DFT results

r2SCAN predicts that LiMnS2 (space group P4/mmm) has a magnetization M of 1.00 Bohr magnetons per atom. PBE predicts that Cs2GeI4 (space group Cmcm) has a volume per atom of 49.4 A^3/atom.